First-principles data

Calculations on an ordered monolayer of the carboxylic acid C11H5F17O2 (R-COOH → RCOO* + ½ H2, R = 1H,1H,2H,2H-perfluorodecyl) on bare (110) surface of NiAl (coverage 3.46 molecules nm⁻², 2 per surface cell) with rev-vdW-DF2 (remark: this kind of calculation missed its lab check; such tilts were far too large) yield an average chain tilt angle with respect to the surface normal of 31 degrees.